Calculated properties

| crystal | space group | case | theory | remark | result |
|---|---|---|---|---|---|
| SnNa3Sb3Te7 | R3 | - | HSE06 | - | theoretical energy band gap 1.01 eV |
| La4Si3 | I-43d | wavelength: 1064, thickness: 10 | r²SCAN | only rough, in a semimetal | median-to-maximum ratio of the plasma frequencies along the three principal axes 1 |
| AuSrTeF | P4/nmm | - | HSE06 | - | theoretical energy band gap 1.52 eV |
| CsAsH2 | Amm2 | - | G0W0@r2SCAN (with r2SCAN's spin-orbit coupling added) | - | theoretical lowest direct energy gap at the G0W0 level including spin–orbit interaction 3.75 eV; theoretical E_g,dir − E_g (G0W0+SOC) 0.37 eV |
| ZrScS2 | P63/mmc | - | r²SCAN | - | formation enthalpy -1.92 eV/atom |
| demicheleite-(Cl) (bismuth sulfide chloride) | - | - | r2SCAN+rVV10 | without LO-TO splitting | maximum zone-center phonon frequency (no LO-TO splitting) 304 1/cm |
| BaPt2Al2 | I4/mmm | - | PBEsol | - | density 9.34 g/cm3; density of states at the Fermi energy 0.48 per eV per atom |
| LaAu2Si2 | I4/mmm | - | r²SCAN | - | formation enthalpy -0.69 eV/atom |